First-principles data

compound, space group, case, functional, remark, result
clean Si(111)-2×2 with adatoms, -, "band of the Si-Si stretch of SiH3 bonded to Si (mixed with the motion of the slab's own bonds; 2 modes per cell) at the reacting site after the step Si2H6(g) → SiH3* + SiH3* (at an adatom and the nearest rest atom (bare Si and bare Si)), 1.5 nm² cell", rev-vdW-DF2, "the product may have lower forms; less sure, as it couples to atoms that were held", intensity-weighted mean harmonic frequency 462 cm-1
α-cristobalite SiO2(101) with a surface NH2 density of 4.9 nm⁻², -, "band of the rock of CH3 bonded to Si (mixed with the antisymmetric Si-C stretch of CH3 bonded to Si; the 3rd highest in wavenumber of 3 such; 2 modes per cell) at the reacting site after the step N-H* + SiMe3(NMe2) → N-SiMe3* + HNMe2, 1.6 nm² cell", rev-vdW-DF2, such values missed their lab check in r2SCAN+rVV10; one of several forms of this termination; the product may have lower forms, intensity-weighted mean harmonic frequency 673 cm-1
"hydroxylated monoclinic HfO2(-111), with 2.3 terminal OH, 2.3 bridging OH and 2.3 H2O per nm²", -, "band of the O-H stretch of hydrogen-bonded OH bonded to two Hf (3 modes per cell), 1.3 nm² cell", r2SCAN+rVV10, such values missed their lab check in r2SCAN+rVV10, intensity-weighted mean harmonic frequency 3569 cm-1; harmonic wavenumber ν̃ of the deuterated analogue (D instead of H) 2598 cm-1
HfSiO4, I4_1/amd, "silicon–hydrogen defect pair (Si_Hf–H_i), charge +1, C1 symmetry, local vibrational mode: the highest of 3, mainly a stretch of O-H", PBEsol at r2SCAN's lattice, "rough, as the stretch pulls hard on its neighbours", harmonic vibrational frequency 2643 cm-1
gaseous AlBrI2⁻, -, "doublet, anion of: bromodiiodoaluminium", ωB97X-D3(BJ), -, harmonic wavenumber of normal mode 1 of 6 in order of increasing frequency 58 cm-1; harmonic wavenumber of normal mode 2 of 6 in order of increasing frequency 66 cm-1; harmonic wavenumber of normal mode 3 of 6 in order of increasing frequency 101 cm-1; harmonic wavenumber of normal mode 4 of 6 in order of increasing frequency 268 cm-1; harmonic wavenumber of normal mode 5 of 6 in order of increasing frequency 332 cm-1; harmonic wavenumber of normal mode 6 of 6 in order of increasing frequency 366 cm-1
gaseous W(NH2), -, name: amidotungsten, ωB97X-D3(BJ), a ground state's spin is unsure, harmonic wavenumber of normal mode 1 of 6 in order of increasing frequency 558 cm-1; harmonic wavenumber of normal mode 2 of 6 in order of increasing frequency 613 cm-1; harmonic wavenumber of normal mode 3 of 6 in order of increasing frequency 748 cm-1; harmonic wavenumber of normal mode 4 of 6 in order of increasing frequency 1550 cm-1; harmonic wavenumber of normal mode 5 of 6 in order of increasing frequency 3525 cm-1; harmonic wavenumber of normal mode 6 of 6 in order of increasing frequency 3623 cm-1
β-Si3N4(0001) covered with NH2 (6.0 nm⁻²) and NH (6.0 nm⁻²), -, "band of the bend of NH bonded to two Si (the higher in wavenumber of 2 such; one mode per cell) at the reacting site before the step N-H* + Hf(NMe2)4 → N-Hf(NMe2)3* + HNMe2, 1.5 nm² cell", rev-vdW-DF2, such values missed their lab check in r2SCAN+rVV10, harmonic frequency 1199 cm-1
"(NH2 + H)/AlN(10-10) at full coverage (one NH2 atop each surface Al, one H atop each surface N)", -, "band of the torsion of CH3 bonded to N (mixed with the torsion of CH3 bonded to C; one mode per cell) at the reacting site after the step N-H* + Hf(NEtMe)4 → N-Hf(NEtMe)3* + HNEtMe, 0.9 nm² cell", r2SCAN+rVV10, "noisy force constants; the product may have lower forms; less sure, as it couples to atoms that were held", harmonic frequency 309 cm-1; harmonic wavenumber ν̃ of the deuterated analogue (D instead of H) 248 cm-1